r2SCAN gives tetragonal LaPtAl2Si (space group I4mm, #107) a La 5d PDOS at E_F (states/eV/La atom) of 0.37, a La 4f PDOS at E_F (states/eV/La atom) of 0.063, a Pt 5d PDOS at E_F (states/eV/Pt atom) of 0.11, an Al 3p PDOS at E_F (states/eV/Al atom) of 0.20 and a Si 3p PDOS at E_F (states/eV/Si atom) of 0.15.
r2SCAN gives tetragonal BaPd4SbAs2 (space group P4/mmm, #123) a Ba 5d PDOS at E_F (states/eV/Ba atom) of 0.34, a Pd 4d PDOS at E_F (states/eV/Pd atom) of 0.37, a Sb 5s PDOS at E_F (states/eV/Sb atom) of 0.048, a Sb 5p PDOS at E_F (states/eV/Sb atom) of 0.55, an As 4s PDOS at E_F (states/eV/As atom) of 0.053 and an As 4p PDOS at E_F (states/eV/As atom) of 0.46.